Computed values

* monoclinic HfO2 in P21/c, interstitial Ir, charge +3, atom: Ir with 6 O at 2.03 to 2.17 Å and 2 Hf at 2.60 Å, part of the defect: r²SCAN ΔSCF (remark: such values missed their lab check, which had only other elements; the frozen core may make Ir's shifts too large) Ir 4f core-level binding energy shift relative to substitutional Ir on the Hf site in charge state -1 2.04 eV, Ir 4f BE shift due to initial-state effects, relative to the Ir-on-Hf defect at q = -1 2.32 eV, Ir 4f XPS shift due to final-state effects (referenced to iridium substituting for hafnium in the -1 charge state) -0.28 eV
* alpha-aluminum(III) oxide, iridium interstitial (Ir_i), charge -1, atom: Ir with 3 O at 1.99 to 2.41 Å and 3 Al at 2.20 to 2.29 Å, part of the defect: HSE06 ΔSCF on r²SCAN geometries (remark: such values missed their lab check, which had only other elements; the frozen core may make Ir's shifts too large) Ir 4f core-level binding energy shift relative to substitutional Ir on the Al site in charge state 0 -4.36 eV
* diamond (carbon), substitutional iridium atom (Ir_C), charge -1, atom: Ir with 13 C at 1.84 to 2.58 Å, part of the defect: r²SCAN ΔSCF (remark: such values missed their lab check, which had only other elements; the frozen core may make Ir's shifts too large) Ir 4f core-level binding energy shift relative to substitutional Ir on the C site in charge state +1 -3.46 eV, Ir 4f BE shift due to initial-state effects, relative to the Ir-on-C defect at q = +1 -3.46 eV, Ir 4f XPS shift due to final-state effects (referenced to iridium substituting for carbon in the +1 charge state) 0.00 eV